Simulation summary

When the WS2/BiTeCl vdW heterojunction is calculated with r2SCAN+rVV10 with HSE06 band edges (remark: unreliable, as it has next to no gap; this method failed a lab check: barrier for holes), the barrier height for holes going from BiTeCl to WS2 is -1.308 eV.
We ran r2SCAN+U on NiCuP2O7 (C2, no. 5) and found that its Cu RMS displacement per axis at 298 K is 0.107 angstrom, its Ni RMS displacement per axis at 298 K is 0.084 angstrom, its P RMS displacement per axis at 298 K is 0.065 angstrom and its O RMS displacement per axis at 298 K is 0.096 angstrom.
When CuCdCl4·4H2O (P-1) is calculated with r2SCAN+rVV10, the Cu a-axis RMS displacement at 298 K is 0.148 angstrom, the root mean square displacement (RMSD) of Cu along the crystallographic b axis at 298 K is 0.133 angstrom, the r.m.s. amplitude of thermal vibration of Cu along the c-axis at T = 298 K is 0.140 angstrom, the Cd a-axis RMS displacement at 298 K is 0.118 angstrom, the root mean square displacement (RMSD) of Cd along the crystallographic b axis at 298 K is 0.155 angstrom and the r.m.s. amplitude of thermal vibration of Cd along the c-axis at T = 298 K is 0.127 angstrom.
When ordered W0.25Mo0.75S2 (P-6m2, no. 187) is calculated with r2SCAN+SOC (remark: The undoped crystal's own electrons and holes change the coefficient by 10 μV/K or more up to 10¹⁸ per cm³ at 900 K, and the second set's often at heavier doping and lower temperature too. Those values hang on the gap, and on giving electrons and holes the same relaxation time. r2SCAN usually makes a gap too narrow), the undoped electrical conductivity over relaxation time along the c axis at 600 K is 0.00015 ×10¹⁸ per Ω m s and the undoped electrical conductivity over relaxation time along the c axis at 900 K is 0.0067 ×10¹⁸ per Ω m s.
When Al substituting for Ge (Al_{Ge}) in Ga2SrGe2O8 (P21/c, no. 14) (site 4e at 0.06 0.08 0.74, in the growth that favours it most) is calculated with r2SCAN with HSE06 band edges (remark: further charges may be stable), the formation energy (E_F = E_g/2) is 1.36 eV.
We ran r2SCAN on Mg5Au2 (Ibam) and found that its principal EFG component V_zz at the Au site is -6.88 ×10²¹ V/m², its electric field gradient asymmetry η at the gold nucleus is 0.05, its magnitude of C_Q(Au) is 91.0 MHz and its highest Au NQR frequency is 45.5 MHz.
We ran r2SCAN+rVV10 with HSE06 band edges on R3m BaTiO3(11-20) on R-3m Bi2Te3(0001) and found that its barrier height for holes going from BaTiO3 to Bi2Te3 is -2.12 eV and its barrier height for electrons going from Bi2Te3 to BaTiO3 is 1.46 eV.
We ran r2SCAN on the Ca-Fe-Ir compound Ca2FeIr2 (Immm, no. 71) and found that its principal EFG component V_zz at the Ir site is -20.3 ×10²¹ V/m², its electric field gradient asymmetry η at the iridium nucleus is 0.90, its magnitude of C_Q(Ir) is 400 MHz and its highest Ir NQR frequency is 226 MHz.
When the Cr-Rh-Ir compound Cr2RhIr5 (Amm2, no. 38) is calculated with r2SCAN, the θ_CW is 126 K.
We ran r2SCAN on CsPt(SO4)2 (P-1) (at 300 K) and found that its median mean free path (MFP) of heat-conducting phonons is 4.9 nm.
We ran r2SCAN on 193Ir Mössbauer spectroscopy of Y-Ir-Pd compound Y4IrPd3 (Pmm2, no. 25) and found that its iridium quadrupole splitting Δ is -2.31 mm/s, its principal EFG component V_zz at the Ir site is -14.9 ×10²¹ V/m² and its electric field gradient asymmetry η at the iridium nucleus is 0.18.
We ran r2SCAN on F substituting for O neighboring P substituting for Ge (F_{O}–P_{Ge}) in quartz-type GeO2 and found that its pair binding energy for (F_{O}–P_{Ge}) (q = +2) from F_{O} (q = +1) + P_{Ge} (q = +1) (positive = bound) is -0.54 eV.
We ran HSE06 on a vacancy on the Si sublattice (V_{Si}) in CdCu2SiSe3S (Cm, no. 8) and found that its E(3-/2-) - E_VBM is 1.26 eV and its E_CBM - E(3-/2-) is 0.41 eV.
We ran r2SCAN on amorphous tungsten-nitrogen (79 at.% W and 21 at.% N) (remark: a learned potential made the glass) and found that its Young modulus is 218.854 GPa.
We ran HSE06+SOC on electrons in ZnS (P3m1) and found that its thermopower S with 1e+18 carriers/cm³ at 300 K is -289 μV/K, its thermopower S with 1e+19 carriers/cm³ at 300 K is -116 μV/K and its thermopower S with 1e+20 carriers/cm³ at 300 K is -32 μV/K.
We ran r2SCAN+SOC on NaZnVF6 (P-31c) and found that its magnetocrystalline anisotropy energy per unit volume is -0.18 MJ/m³ and its E_MCA is -0.13 meV per magnetic atom.